MACE-MPA-0 (machine-learned potential) run on Nb5C2N3 (P-6m2) finished: E_form = -0.7 eV atom⁻¹
DFT (PBE) run on CrCo (P4/mmm) (remark: doubtful: it includes the strain energy of another functional's geometry) finished: E_form = 0.1 eV atom⁻¹
DFT (PBEsol) run on NbVN2 (P-6m2) finished: E_form = -1.3 eV atom⁻¹
DFT (PBE) run on KAlGeO4 (P63) finished: E_form = -2.3 eV atom⁻¹
WC run on ordered Na0.5Li0.5BiO3 (R32) finished: E_form = -1.1 eV atom⁻¹
DFT (PBE) run on CsK5Cl6 (C2/m) finished: E_form = -2.0 eV atom⁻¹
DFT (PBE) run on In2AlAs3 (I-4m2) (remark: doubtful: it includes the strain energy of another functional's geometry) finished: E_form = -0.3 eV atom⁻¹
DFT-LDA run on ordered W0.5Mo0.5Te2 (C2/m), 2D sheet, 1-layer slab (remark: doubtful: it includes the strain energy of another functional's geometry) finished: E_form = -0.1 eV atom⁻¹
DFT (PBEsol) run on Ta2Sn2Se3S5, sheet finished: E_form = -0.6 eV atom⁻¹
r2SCAN meta-GGA run on rock salt PbSe (Fm-3m) (remark: doubtful: it includes the strain energy of another functional's geometry) finished: E_form = -0.7 eV atom⁻¹ [measured: formation enthalpy -102.9 kJ/mol (298 K)]
DFT (PBEsol) run on HfFePb (P-62m) finished: E_form = 0.1 eV atom⁻¹
DFT (PBEsol) run on TaV2Mn3Sn2 (Amm2) finished: E_form = 0.0 eV atom⁻¹